Computed values

SnZrNb₂S₈ (P3m1, No. 156), ε_biax = +0.8% in the (0001) plane by PBE+D3(BJ) -> electronic density of states near the Fermi level (within about 0.4 eV) 0.355 states/eV per atom, total energy per atom referenced to zero strain 1.423 meV/atom, mean in-plane normal stress in the tension-positive convention 1.358 GPa
Ta₂NbPS₁₀ (Pmm2, No. 25), under 1.5 GPa by LDA (remark: doubtful: the cells may differ in a second way, such as a distortion that only some of them made, so their differences needn't come from the stated change) -> electronic density of states near the Fermi level (within about 0.4 eV) 0.404 states/eV per atom
ordered TiGe₀.₂₅Si₁.₇₅ (C2, No. 5) by r²SCAN (remark: doubtful: the average over energy may be far from the value at the Fermi level itself, and can even change the other way) -> electronic density of states near the Fermi level (within about 0.4 eV) 0.338 states/eV per atom
Sn₂Si₂CGe₃ (Cmm2, No. 35) by r²SCAN -> electronic density of states near the Fermi level (within about 0.4 eV) 0.032 states/eV per atom
ordered Ta₀.₂₅Nb₀.₇₅Se₂ (P2/m, No. 10) by GGA-PBE -> electronic density of states near the Fermi level (within about 0.4 eV) 0.640 states/eV per atom
HfVSn₂S₈ (C2/m, No. 12) by LDA -> electronic density of states near the Fermi level (within about 0.4 eV) 0.409 states/eV per atom, spin polarization P close to the Fermi level 38.15 %, highest spin moment of any atom 0.745 μB
Hf₂CrN₃ (C2/c, No. 15) by r²SCAN -> electronic density of states near the Fermi level (within about 0.4 eV) 0.370 states/eV per atom, spin polarization P close to the Fermi level 31.39 %, highest spin moment of any atom 2.970 μB
Fe3NiB4 (Pmn21), +2.25% biaxial strain in the (100) plane by GGA-PBE -> electronic density of states near the Fermi level (within about 0.4 eV) 0.622 states/eV per atom, spin polarization P close to the Fermi level -45.64 %, highest spin moment of any atom 1.266 μB
Ge₃Sb₂Se₃Te₃ (C2/m, No. 12) by r²SCAN -> electronic density of states near the Fermi level (within about 0.4 eV) 0.211 states/eV per atom
Ru₂Rh₃CoAl₆ (Pmmm, No. 47), ε_[001] = -3%, uniaxial by r²SCAN -> electronic density of states near the Fermi level (within about 0.4 eV) 0.275 states/eV per atom, total energy per atom referenced to zero strain 12.16 meV/atom, σ_uniaxial (tensile > 0) -10.05 GPa
Ir₂AgCuAl₁₂ (P3m1, No. 156), under 20 GPa by vdW-DF-C09 -> electronic density of states near the Fermi level (within about 0.4 eV) 0.307 states/eV per atom
Nb₃AlC₂ (P6₃/mmc, No. 194) by r²SCAN+rVV10 -> electronic density of states near the Fermi level (within about 0.4 eV) 0.267 states/eV per atom